DFT results

Tl4Rb2O7 (P-31m), (21-30) surface | r²SCAN+rVV10 | IP 5.45 eV
TaGaSrO5 (C2/c), (10-2) surface | r²SCAN | IP 6.86 eV
Ho3LaS6 (P21/m), (30-1) surface | r²SCAN (remark: 4f levels left out) | IP 6.26 eV
Sr4Zr3O10 (Pbca), (001) surface | r²SCAN | IP 4.38 eV
VSrLiF6 (P-31c), (10-10) surface | r²SCAN | IP 4.90 eV
AlSr3As3 (Cmce), (001) surface | r²SCAN+rVV10 | IP 3.59 eV
sinhalite (AlMgBO4), (100) surface | r²SCAN | IP 5.11 eV
RbSbBrF3 (P-1), (1-10) surface | r²SCAN+rVV10 | IP 6.34 eV
CuPt-ordered Ga0.5Al0.5As, (11-20) surface | r²SCAN+rVV10 | IP 5.40 eV
ZnF2 (Pbcn), (110) surface | r²SCAN | IP 8.53 eV
MgCu2SiSe2S2 (Pmn21), (010) surface | r²SCAN+rVV10 | IP 5.12 eV
wolframite-type magnesium wolframate, (010) surface | r²SCAN+rVV10 | IP 7.31 eV
pyroxene MnCaGe2O6, (110) surface | r²SCAN+U | IP 5.85 eV
cubic langbeinite Tl2Mn2S3O12, (100) surface | r²SCAN+U | IP 6.34 eV
LaCuOTe (lanthanum copper oxytelluride) (P4/nmm), (102) surface | r²SCAN | IP 3.59 eV
GaZnTlO4 (R3m), (11-20) surface | r²SCAN | IP 6.06 eV
InCdAsS (R3m), (11-20) surface | r²SCAN | IP 5.48 eV
Pb2MgWO6 (PMW) (Fm-3m), (210) surface | r²SCAN | IP 6.64 eV
InBiTe2 (R-3m), (0001) surface | r²SCAN | IP 4.30 eV
AgBS2 (I-42d), (110) surface | r²SCAN | IP 5.88 eV
HgAg2SiSeS3 (Pc), (010) surface | r²SCAN | IP 5.83 eV
protoenstatite (magnesium metasilicate), (110) surface | r²SCAN | IP 7.40 eV
Li3AsO4 (Pmn21), (010) surface | r²SCAN | IP 6.62 eV
Ta2NiMg2O8 (C2/c), (100) surface | r²SCAN+U | IP 5.81 eV